| compound | symmetry | functional | maximum atom-resolved spin moment [μB] |
|---|---|---|---|
| AlCo4Si4 | P4/mmm | DFT-PBE | 0.130 |